Simulation summary

[DFT (PBE)] HfZr3O8 (space group Pmm2), neutral Zr vacancy (site 2 of 2), 24-atom cell: calculated largest eigenvalue gap in the neighborhood of the Fermi level = 3.166 eV, calculated energy separation between the highest filled and lowest empty states = 3.166 eV
[B3LYP] ZnSiH6 (space group Imma): calculated largest eigenvalue gap in the neighborhood of the Fermi level = 2.920 eV, calculated energy separation between the highest filled and lowest empty states = 2.920 eV
[HSE06@PBE] monoclinic cadmium mercury sulfide Cd5HgS6 (space group Pm): calculated largest eigenvalue gap in the neighborhood of the Fermi level = 1.687 eV, calculated energy separation between the highest filled and lowest empty states = 1.687 eV
[HSE06 hybrid DFT] hexagonal rubidium nickel chloride RbNiCl3 (space group P6_3/mmc): calculated largest eigenvalue gap in the neighborhood of the Fermi level = 3.991 eV, calculated energy separation between the highest filled and lowest empty states = 3.991 eV, maximum site-projected spin moment = 1.625 μB [experimental value: ordered moment 1.5 μB (hexagonal, for Ni, 4.2 K)]
[optB88-vdW] rhombohedral WSTe (space group R3m), Cl replacing S (Cl_S), on 1 of 12 sublattice sites: calculated largest eigenvalue gap in the neighborhood of the Fermi level = 0.519 eV, calculated energy separation between the highest filled and lowest empty states = 0.000 eV
[DFT (PBEsol)] In3AlO6 (space group R3): calculated largest eigenvalue gap in the neighborhood of the Fermi level = 1.501 eV, calculated energy separation between the highest filled and lowest empty states = 1.501 eV
[SCAN] CdHgSTe (space group P3m1), under +0.8% of biaxial strain in the (0001) plane (on the ordered crystal's own axes): calculated largest eigenvalue gap in the neighborhood of the Fermi level = 0.276 eV, calculated energy separation between the highest filled and lowest empty states = 0.000 eV
[r²SCAN+rVV10] β-Mg2Si, Cu replacing Mg (Cu_Mg), on 1 of 32 sublattice sites: calculated largest eigenvalue gap in the neighborhood of the Fermi level = 0.392 eV, calculated energy separation between the highest filled and lowest empty states = 0.000 eV [experimental value: undoped Mg2Si (antifluorite, Fm-3m): band gap 0.77 eV (0 K, indirect)]
[DFT (PBEsol)] rhombohedral magnesium zinc oxide MgZn5O6 (space group R3): calculated largest eigenvalue gap in the neighborhood of the Fermi level = 1.088 eV, calculated energy separation between the highest filled and lowest empty states = 1.088 eV
[HSE06@PBE] tetragonal HfZrGe2O8 (space group I-4), neutral O monovacancy (V_O) (site 1 of 2), 24-atom host supercell: calculated largest eigenvalue gap in the neighborhood of the Fermi level = 3.910 eV, calculated energy separation between the highest filled and lowest empty states = 3.910 eV
[PBE0@PBE] GaAlN2 (space group P3m1), neutral Ga-on-Al antisite (site 1 of 3), 48-atom cell: calculated largest eigenvalue gap in the neighborhood of the Fermi level = 4.404 eV, calculated energy separation between the highest filled and lowest empty states = 4.404 eV
[DFT-LDA] beta-Si3N4 (space group P6_3/m), O replacing N (O_N) (site 1 of 2), 12.5% O doping: calculated largest eigenvalue gap in the neighborhood of the Fermi level = 3.957 eV, calculated energy separation between the highest filled and lowest empty states = 0.000 eV [experimental value: undoped Si3N4 (amorphous): band gap 5.0 eV (stoichiometric)]